First-principles data

Crystal, Symmetry, Method, Result, experiment
monoclinic thallium mercury oxide (Tl2Hg3O4), C2/c, r2SCAN+rVV10, volumetric mass density 10.46 g/cm³; energy relative to competing phases 65 meV atom⁻¹; cohesive energy (E_coh) 2.54 eV per atom, -
TiCuSiP, P4/nmm, r2SCAN, volumetric mass density 5.20 g/cm³; energy relative to competing phases 70 meV atom⁻¹; cohesive energy (E_coh) 4.77 eV per atom; density of states at the Fermi level 0.22 per eV per atom, -
Mg2BC2N2(CN), P3m1, r2SCAN+rVV10, volumetric mass density 1.80 g/cm³; energy relative to competing phases 734 meV atom⁻¹; cohesive energy (E_coh) 5.29 eV per atom, -
orthorhombic iron oxide (Fe2O3), Ibca, r2SCAN+U, volumetric mass density 5.07 g/cm³, "Fe2O3 (α (hematite), R-3c): density = 5.26 g/cm³"
tetragonal lithium silver fluoride (LiAgF4), I-4, r2SCAN, volumetric mass density 3.74 g/cm³; energy relative to competing phases 71 meV atom⁻¹; cohesive energy (E_coh) 3.14 eV per atom, -
orthorhombic Cs-Li-Bi compound Cs2LiBi, Cmcm, r2SCAN+rVV10, volumetric mass density 4.49 g/cm³; energy relative to competing phases 2 meV atom⁻¹; cohesive energy (E_coh) 2.01 eV per atom, -
monoclinic AgOCN, P21/m, r2SCAN, volumetric mass density 4.18 g/cm³; energy relative to competing phases 231 meV atom⁻¹; cohesive energy (E_coh) 4.81 eV per atom, density = 4.09 g/cm³ (cyanate)
orthorhombic Ca-Pd-In compound CaPdIn2, Cmcm, PBE, volumetric mass density 6.68 g/cm³; energy relative to competing phases -49 meV atom⁻¹; cohesive energy (E_coh) 3.18 eV per atom; density of states at the Fermi level 0.44 per eV per atom, -
scheelite ThGeO4, -, r2SCAN, volumetric mass density 7.99 g/cm³; energy relative to competing phases -8 meV atom⁻¹; cohesive energy (E_coh) 6.55 eV per atom, "density = 8.05 g/cm³ (scheelite (α), X-ray density)"
triclinic bismuth copper tungsten oxide (BiCuW2O8), P-1, r2SCAN, volumetric mass density 7.98 g/cm³; energy relative to competing phases 27 meV atom⁻¹; cohesive energy (E_coh) 5.62 eV per atom, -
monoclinic K2P4O11, C2, r2SCAN, volumetric mass density 2.31 g/cm³; energy relative to competing phases 3 meV atom⁻¹; cohesive energy (E_coh) 5.05 eV per atom, -
rhombohedral lithium chromium rhenium oxide (Li2CrReO6), R3, r2SCAN+U, volumetric mass density 6.02 g/cm³; energy relative to competing phases 77 meV atom⁻¹, -
tetragonal RuSi3C2, P-4m2, r2SCAN, volumetric mass density 5.17 g/cm³; cohesive energy (E_coh) 5.90 eV per atom; density of states at the Fermi level 0.06 per eV per atom, -
tetragonal Ce-Mg compound CeMg, P4/mmm, r2SCAN, volumetric mass density 4.55 g/cm³; energy relative to competing phases 30 meV atom⁻¹; cohesive energy (E_coh) 2.86 eV per atom; density of states at the Fermi level 1.01 per eV per atom, -
BaLaFeTiO6, F-43m, r2SCAN+U, volumetric mass density 6.34 g/cm³; energy relative to competing phases 51 meV atom⁻¹, -
monoclinic potassium niobium tungsten oxide (KNbWO6), P2, r2SCAN, volumetric mass density 5.62 g/cm³; energy relative to competing phases -3 meV atom⁻¹; cohesive energy (E_coh) 6.18 eV per atom, -
cubic Mg-Ni-Sn compound Mg2NiSn, F-43m, r2SCAN, volumetric mass density 5.44 g/cm³; energy relative to competing phases 217 meV atom⁻¹; cohesive energy (E_coh) 2.86 eV per atom; density of states at the Fermi level 0.33 per eV per atom, -
SrSi(BO3)2, R-3, PBE, volumetric mass density 3.70 g/cm³; energy relative to competing phases 90 meV atom⁻¹; cohesive energy (E_coh) 6.40 eV per atom, -
Cu3NiS4, I-42m, PBEsol, volumetric mass density 4.76 g/cm³; density of states at the Fermi level 0.77 per eV per atom, -
cubic barium gadolinium selenide (BaGd2Se4), Fd-3m, r2SCAN, volumetric mass density 5.25 g/cm³; energy relative to competing phases 127 meV atom⁻¹; cohesive energy (E_coh) 5.03 eV per atom, "BaGd2Se4 (CaFe2O4 type, Pnma): density = 6.21 g/cm³ (X-ray density)"
tetragonal cesium cobalt bromide (Cs3CoBr5), I4/mcm, r2SCAN+rVV10, volumetric mass density 4.21 g/cm³; energy relative to competing phases -1 meV atom⁻¹; cohesive energy (E_coh) 3.26 eV per atom, -
Ti2WAl, I4/mmm, r2SCAN, volumetric mass density 8.00 g/cm³; energy relative to competing phases 29 meV atom⁻¹; cohesive energy (E_coh) 5.50 eV per atom; density of states at the Fermi level 0.72 per eV per atom, -
tetragonal copper sulfide (CuS), I4/mmm, PBE, volumetric mass density 4.53 g/cm³; energy relative to competing phases 202 meV atom⁻¹; cohesive energy (E_coh) 3.29 eV per atom; density of states at the Fermi level 0.73 per eV per atom, "CuS (P63/mmc): cohesive energy = 670.2 kJ/mol (298.15 K, atomisation enthalpy at 298 K); CuS (covellite, P63/mmc): density = 4.671 g/cm³ (synthetic)"
hexagonal magnesium chloride (MgCl2), P-62m, vdW-DF-cx, volumetric mass density 2.42 g/cm³; energy relative to competing phases 272 meV atom⁻¹, "MgCl2 (rhombohedral, R-3m): density = 2.32 g/cm³"
rhombohedral Be2(BO3)F, R-3c, r2SCAN, volumetric mass density 2.24 g/cm³; energy relative to competing phases -54 meV atom⁻¹; cohesive energy (E_coh) 6.32 eV per atom, -
triclinic TlSbTe2, P-1, r2SCAN+rVV10, volumetric mass density 7.09 g/cm³; cohesive energy (E_coh) 2.75 eV per atom, TlSbTe2 (R-3m): density = 7.34 g/cm³ (X-ray density)
rhombohedral magnesium aluminum zirconium nitride (MgAl3ZrN5), R3m, r2SCAN, volumetric mass density 4.04 g/cm³; energy relative to competing phases 75 meV atom⁻¹; cohesive energy (E_coh) 5.76 eV per atom, -
NaAlS2, R-3m, r2SCAN, volumetric mass density 2.65 g/cm³; energy relative to competing phases 41 meV atom⁻¹; cohesive energy (E_coh) 4.02 eV per atom, -
Fe2BS, P63/mmc, r2SCAN, volumetric mass density 5.67 g/cm³; energy relative to competing phases 388 meV atom⁻¹; cohesive energy (E_coh) 4.64 eV per atom; density of states at the Fermi level 0.33 per eV per atom, -
orthorhombic ordered ThSe0.5S1.5, Pmc21, rev-vdW-DF2, volumetric mass density 7.73 g/cm³, -
cubic tantalum ruthenium boride (Ta2Ru6B), Fm-3m, r2SCAN, volumetric mass density 13.21 g/cm³; cohesive energy (E_coh) 7.02 eV per atom; density of states at the Fermi level 0.628 per eV per atom, -
Cs3I2Cl3, P4/mmm, r2SCAN+rVV10, volumetric mass density 3.51 g/cm³; energy relative to competing phases 40 meV atom⁻¹; cohesive energy (E_coh) 2.87 eV per atom, -